We ran PBE on magnesium zinc oxide (Mg3ZnO4) in C2/m and found that its shortest distance from Zn to another atom is 2.158 Å.